DFT results

compound & case & theory & remark & net Ru atom uptake per ALD cycle at 100 °C [atoms/nm²] & net Ru atom uptake per ALD cycle at 200 °C [atoms/nm²] & net Ru atom uptake per ALD cycle at 300 °C [atoms/nm²] & net Ru atom uptake per ALD cycle at 400 °C [atoms/nm²] \\
\hline
thermal Ru ALD on Ru(0001) using (ethylbenzene)(1,3-butadiene)Ru(0) and (CH3)3CNH2 & doses: 10 Pa for 2 s then 100 Pa for 10 s, with 5 s purges, PhEt: ethylbenzene & a mean-field microkinetic model on RPBE//rev-vdW-DF2 (worse than guessing on published processes) & this model missed its lab check; the precursor already loosens a ligand as it lands; the model has no sink for the precursor's carbon, so any that stays limits growth; no growth of Ru, with solid C favoured; that may be false, as this functional puts deposition too far uphill & 0.00 & 0.00 & 0.00 & 0.00 \\